tetragonal STO, molybdenum-for-titanium substitution (MoTi), spin state with total moment 0 μB for defect charge +2 and 1 μB for defect charge +1 by DD-r2SCAN (remark: the carrier changes its orbital on the way; depends on the cell's size; may include a distortion of the host itself; from an extrapolated curve; such barriers missed their lab check, and real ones can be far lower) => classical capture barrier from the configuration-coordinate curves (electron capture at charge +2) 0.00 eV
clean Si(111)-(2×2) adatom–rest-atom surface, C atom (in C2H6Ga; bonded to 3 H and Ga; one of 2 alike) of reacted GaMe3 (split into C2H6Ga (on Si) and CH3 (on Si)), adsorbate coverage of 0.65 per nm² by PBEsol ΔSCF on r2SCAN+rVV10 geometries (remark: its lab check passed, but had no case like this; the real surface's full reconstruction is left out; other products may be lower) => core-level C 1s binding energy (from the vacuum level of the adsorbate-free surface, calibrated to one measured line) 288.74 eV
tungsten (Pm-3n), boron interstitial defect (B_i), lowest-energy site, B coordinated by 7 W, relative to α-rhombohedral B by RPBE on rescaled r2SCAN geometries (remark: the same calculation in r2SCAN missed its lab check on heats of solution) => solution energy (without zero-point energy) 1.74 eV
C diffusion along the coherent interface of Cu(111) with two sheets of h-BN, 1:1 surface unit cells, twist angle 0°, in-plane strain in BN of 0.7% and 0.7% by rev-vdW-DF2 (remark: the same calculation in r2SCAN missed its lab check; an idealized interface) => activation energy including any defect formation (along [-101]) 0.33 eV, activation energy including any defect formation (along [1-21]) 0.33 eV, activation energy in the easiest direction minus the bulk's -0.75 eV, activation energy in the easiest direction minus the bulk's, plus the segregation energy -0.96 eV
gallium(III) nitride, tantalum interstitial defect (Ta_i), charge state +3, free-carrier scattering neglected, defect concentration 1 × 10²⁰ cm⁻³ by r2SCAN + T-matrix and Boltzmann transport (remark: this method missed its lab check on dopants that give free carriers; the defect's scattering is probably a little low) => lattice thermal conductivity at 300 K (perpendicular to c) 51.8 W/(m K), lattice thermal conductivity at 300 K (along c) 40.1 W/(m K)
vanadium disilicide (P6_222), C40, tension ∥ [0001], all other σ_ij = 0 by RPBE (remark: the same calculation in r2SCAN missed its lab check) => ideal tensile strength (first peak of the true stress) 33.5 GPa
gaseous Hf(OMe)3(OSiMe3)⁻, doublet, anion of: trimethoxo(trimethylsiloxo)hafnium by ωB97X-D3(BJ) (remark: the ion is at best metastable) => shortest Hf-O distance (center to ligand) 1.992 Å, longest Hf-O distance (center to ligand) 2.046 Å, smallest O-Hf-O angle 88 degrees, largest O-Hf-O angle 171 degrees
chemisorbed O atom on acac-modified Mo(110) (ligand density 1.7 nm⁻²), 1.75 nm² cell, acac: acetylacetonate by RPBE//rev-vdW-DF2 (remark: the same calculation in rev-vdW-DF2 missed its lab check on clean surfaces; the search may have missed a lower arrangement of the layer; the clean surface's cell may differ in width) => change in adsorption energy from the clean surface (positive if weaker) -0.08 eV
cubic yttria, nickel-for-yttrium substitution (NiY), Y site with 6 O ligands, mean bond length 2.28 Å, net spin moment 2 μB when the charge is -1 and 1 μB when it is -2, metastable geometry at charge -1 by r2SCAN (remark: from an extrapolated curve; such values missed their lab check) => relaxation energy (charge -2, from the geometry of charge -1) 1.71 eV
amorphous indium-gallium oxide (1:2 In:Ga), Ga atom (bonded to 4 O at 1.80 to 1.91 Å) (the 2nd highest in coupling of 3 such), pristine, quenched model 7 by LAK on r2SCAN geometries (remark: such values missed their lab check; a learned potential made the glass) => quadrupole coupling C_Q of ⁷¹Ga 15.6 MHz
zinc-blende Ge0.5Si0.5, iron-for-silicon substitution (FeSi), ordered model, q = -2, spin moment 4 μ_B, without phonon-carrier scattering, n_def = 1×10²⁰ cm⁻³ by PBEsol (partly with r2SCAN force constants) + T-matrix and Boltzmann transport (remark: the same calculation in r2SCAN missed its lab check on dopants that give free carriers; leaves out scattering by the defect's spin or reorientation; the real, disordered material conducts heat much less well; sensitive to a small gap between the defect's levels) => lattice thermal conductivity at 300 K (with only the defect's mass change) 93.6 W/(m K), lattice thermal conductivity at 300 K (with only the defect's force-constant change) 42.1 W/(m K)
carbon (Fd-3m), substitutional vanadium, charge 0, spin 1/2, about D2d symmetry, nucleus: V with 12 C at 1.81 to 2.58 Å, part of the defect and with the most spin by PBEsol on HSE06 geometries (remark: not checked against measurements; not a gapped ground state in this method) => quadrupole coupling eQVzz/h of ⁵¹V -3.40 MHz